AM05 predicts that VN in Fm-3m (under 9 GPa pressure) has an electronic DOS g(E$_{F}$) of 0.812 states/eV per atom and an avg. Fermi velocity v$_{F}$ of 4.729 10⁵ m/s.
MS2 gives Ti in P6/mmm an electronic DOS g(E$_{F}$) of 0.605 states/eV per atom.
r²SCAN+rVV10 predicts that PtNi3 in Pm-3m (on the lattice of MnNi3) has an electronic DOS g(E$_{F}$) of 1.258 states/eV per atom, a spin polarization near E$_{F}$ of -78.23 % and a maximum local spin moment of 0.773 μ_B.
rVV10 gives Sc2Cd2CP2 in P-6m2 an electronic DOS g(E$_{F}$) of 0.094 states/eV per atom.
GGA-PBEsol predicts that LaMg$_{7}$ in P4/mmm (-1% (001) biaxial strain) has an electronic DOS g(E$_{F}$) of 0.533 states/eV per atom, a ΔE vs. the undeformed cell of 0.753 meV/atom and a direction-averaged in-plane stress σ$_{ip}$ (positive for tension) of -0.548 GPa.
GGA-PBEsol predicts that Ga$_{4}$Pt$_{4}$YLa in P4mm (+2% (001) biaxial strain) (remark: doubtful) has an electronic DOS g(E$_{F}$) of 0.668 states/eV per atom and a ΔE vs. the undeformed cell of 3.666 meV/atom.
WC predicts that ScAg4 in I4/m has an electronic DOS g(E$_{F}$) of 0.356 states/eV per atom.
DFT-LDA predicts that Al$_{7}$Tl in R-3m has an electronic DOS g(E$_{F}$) of 0.405 states/eV per atom.
GGA-PBEsol gives ThCr2Si2-type Pd$_{2}$BaAs$_{2}$ in I4/mmm an electronic DOS g(E$_{F}$) of 0.429 states/eV per atom.
GGA-PBE predicts that Sn$_{2}$CoCu$_{5}$ in Pmm2 (under 10 GPa pressure) has an electronic DOS g(E$_{F}$) of 0.492 states/eV per atom.
GGA-PBE predicts that ordered FeGa$_{0.6}$Al$_{0.4}$ in C2/m has an electronic DOS g(E$_{F}$) of 0.882 states/eV per atom, a spin polarization near E$_{F}$ of -63.64 % and a maximum local spin moment of 1.846 μ_B.
SCAN gives WC in P6$_{3}$mc an electronic DOS g(E$_{F}$) of 0.374 states/eV per atom.
WC predicts that GaSn in P6$_{3}$mc has an electronic DOS g(E$_{F}$) of 0.409 states/eV per atom and an avg. Fermi velocity v$_{F}$ of 8.853 10⁵ m/s.
GGA-PBE gives B$_{2}$NSb in P3m1 (+1% (0001) biaxial strain) an electronic DOS g(E$_{F}$) of 0.231 states/eV per atom, a ΔE vs. the undeformed cell of 1.687 meV/atom and a direction-averaged in-plane stress σ$_{ip}$ (positive for tension) of 2.385 GPa.
rev-vdW-DF2 gives Sn2CGe in P-4m2 (at 6 GPa) an electronic DOS g(E$_{F}$) of 0.132 states/eV per atom.
r2SCAN meta-GGA predicts that SnCu$_{2}$GeO$_{6}$ in R3 (under 4 GPa pressure) has an electronic DOS g(E$_{F}$) of 0.597 states/eV per atom, a spin polarization near E$_{F}$ of -100 % and a maximum local spin moment of 0.711 μ_B.
GGA-PBE predicts that Zn$_{2}$Ta in Fd-3m (uniaxial ε_[111] = +1%, ε$_{⊥}$ = 0) has an electronic DOS g(E$_{F}$) of 0.398 states/eV per atom, a ΔE vs. the undeformed cell of 1.018 meV/atom and a uniaxial normal stress (compression negative) of 2.687 GPa.
WC predicts that CoMn in P4/mmm (-2% (110) biaxial strain) has an electronic DOS g(E$_{F}$) of 1.057 states/eV per atom, an avg. Fermi velocity v$_{F}$ of 3.698 10⁵ m/s, a spin polarization near E$_{F}$ of 34.42 % and a maximum local spin moment of 0.809 μ_B.
r2SCAN meta-GGA predicts that V$_{2}$CO in R-3m has an electronic DOS g(E$_{F}$) of 0.485 states/eV per atom and an avg. Fermi velocity v$_{F}$ of 4.328 10⁵ m/s.
GGA-PBE gives ZnGeO3 in Cm (on the lattice of ZnSnO3) an electronic DOS g(E$_{F}$) of 0.067 states/eV per atom.
GGA-PBEsol predicts that Co$_{2}$Mn in P-3m1 has an electronic DOS g(E$_{F}$) of 1.554 states/eV per atom and an avg. Fermi velocity v$_{F}$ of 2.878 10⁵ m/s.
r2SCAN meta-GGA predicts that ZrC in P6$_{3}$/mmc (under 5 GPa pressure) has an electronic DOS g(E$_{F}$) of 0.147 states/eV per atom and an avg. Fermi velocity v$_{F}$ of 6.895 10⁵ m/s.
GGA-PBE predicts that PtRu2GaAl2 in Cmmm (at 5 GPa) has an electronic DOS g(E$_{F}$) of 0.215 states/eV per atom.
GGA-PBE predicts that ZnSiPBi in R3m (under 1 GPa pressure) (remark: doubtful: the k-mesh, or the interpolation on it, may be too coarse) has an electronic DOS g(E$_{F}$) of 0.651 states/eV per atom and an avg. Fermi velocity v$_{F}$ of 5.225 10⁵ m/s.